{"compound": "titanium aluminum carbide (Ti₂Al₃C₄)", "space_group": "P6₃/mmc, No. 194", "system": "at the lattice parameters of Hf₂Al₃C₄", "method": "r2SCAN", "mean NN distance [angstrom]": 2.091, "mean bond length between the Ti site and its 6 nearest neighbours [angstrom]": 2.340}
{"compound": "ordered Ga₀.₅In₀.₅P₀.₅Sb₀.₅", "space_group": "R3m, No. 160", "system": "uniaxial [0001] strain of +1.6%, laterally clamped", "method": "PBEsol", "mean NN distance [angstrom]": 2.491, "minimum distance from Sb to its nearest neighbors [angstrom]": 2.627, "maximum distance from Sb to its first-shell neighbors [angstrom]": 2.851}
{"compound": "IrPt2NiSi4", "space_group": "Pm", "system": "+1% biaxial strain in the (010) plane, other dimensions held", "method": "PBEsol", "mean NN distance [angstrom]": 2.378, "minimum distance from Pt to its nearest neighbors [angstrom]": 2.415, "maximum distance from Pt to its first-shell neighbors [angstrom]": 2.929}
{"compound": "ordered Ta₀.₅Nb₀.₅C", "space_group": "P3m1, No. 156", "system": "at the lattice parameters of TaNbN₂", "method": "r2SCAN", "mean NN distance [angstrom]": 2.043, "mean bond length between the C site and its 4 nearest neighbours [angstrom]": 2.057}
{"compound": "Pb2HfSnO6", "space_group": "Pmm2", "system": "+1.6% uniaxial strain along [100], other dimensions held", "method": "PBEsol", "mean NN distance [angstrom]": 2.137, "minimum distance from Sn to its nearest neighbors [angstrom]": 2.019, "maximum distance from Sn to its first-shell neighbors [angstrom]": 2.136}
{"compound": "Ge1 Ir1 Pd1 Si1", "space_group": "Pm, No. 6", "system": "+2.4% biaxial strain parallel to (100), zero out-of-plane strain", "method": "LDA", "mean NN distance [angstrom]": 2.439, "minimum distance from Pd to its nearest neighbors [angstrom]": 2.435, "maximum distance from Pd to its first-shell neighbors [angstrom]": 3.067}
{"compound": "orthorhombic nickel monogermanide", "system": "+1.6% biaxial strain parallel to (001), zero out-of-plane strain", "method": "PBE", "mean NN distance [angstrom]": 2.371, "minimum distance from Ni to its nearest neighbors [angstrom]": 2.371, "maximum distance from Ni to its first-shell neighbors [angstrom]": 2.837}
{"compound": "TaNbRu6", "space_group": "P4/mmm", "system": "+1.5% uniaxial strain along [100], other dimensions held", "method": "r2SCAN", "mean NN distance [angstrom]": 2.738, "minimum distance from Ru to its nearest neighbors [angstrom]": 2.737, "maximum distance from Ru to its first-shell neighbors [angstrom]": 2.766}
{"compound": "quartz (silicon(IV) oxide)", "space_group": "P3₂21, No. 154", "system": "uniaxial [0001] strain of -3.6%, laterally clamped", "method": "PBE", "mean NN distance [angstrom]": 1.624, "minimum distance from Si to its nearest neighbors [angstrom]": 1.624, "maximum distance from Si to its first-shell neighbors [angstrom]": 1.627}
{"compound": "wurtzite zinc monosulfide", "system": "+2% biaxial strain parallel to (101̄0), zero out-of-plane strain", "method": "PBE", "mean NN distance [angstrom]": 2.380, "minimum distance from Zn to its nearest neighbors [angstrom]": 2.380, "maximum distance from Zn to its first-shell neighbors [angstrom]": 2.402}
{"compound": "In5 Sb1 Se9", "system": "freestanding sheet", "method": "PBEsol", "mean NN distance [angstrom]": 2.667, "separation of the outermost nuclei along the surface normal [angstrom]": 6.620, "unit-cell edge length a [angstrom]": 3.962, "lattice parameter b [angstrom]": 20.46, "mean bond length between the In site and its 6 nearest neighbours [angstrom]": 2.799}
{"compound": "indium gallium aluminum arsenide (In₂Ga₄AlAs₇)", "space_group": "Imm2, No. 44", "system": "at the lattice parameters of In₂Ga₄AlP₇", "method": "PBEsol", "mean NN distance [angstrom]": 2.400, "mean bond length between the As site and its 4 nearest neighbours [angstrom]": 2.412}
{"compound": "Bi1 Sb1 Se3", "system": "freestanding sheet, isotropic in-plane strain of +2%", "method": "PBEsol", "mean NN distance [angstrom]": 2.862, "separation of the outermost nuclei along the surface normal [angstrom]": 6.772, "minimum distance from Sb to its nearest neighbors [angstrom]": 2.807, "maximum distance from Sb to its first-shell neighbors [angstrom]": 2.992}
{"compound": "Ge1 Sc2 Se2 Te2", "system": "freestanding sheet", "method": "PBE", "mean NN distance [angstrom]": 2.745, "separation of the outermost nuclei along the surface normal [angstrom]": 11.12, "unit-cell edge length a [angstrom]": 3.983, "mean bond length between the Sc site and its 6 nearest neighbours [angstrom]": 2.875}
{"compound": "Hf3TiS8", "system": "sheet, +1% biaxial strain in its plane", "method": "PBEsol", "mean NN distance [angstrom]": 2.487, "separation of the outermost nuclei along the surface normal [angstrom]": 2.923, "minimum distance from Hf to its nearest neighbors [angstrom]": 2.509, "maximum distance from Hf to its first-shell neighbors [angstrom]": 2.548}
{"compound": "ordered W₀.₇₅Mo₀.₂₅O₃", "space_group": "P4mm, No. 99", "system": "+1.6% biaxial strain parallel to (001), zero out-of-plane strain", "method": "PBE", "mean NN distance [angstrom]": 1.846, "minimum distance from W to its nearest neighbors [angstrom]": 1.754, "maximum distance from W to its first-shell neighbors [angstrom]": 1.940}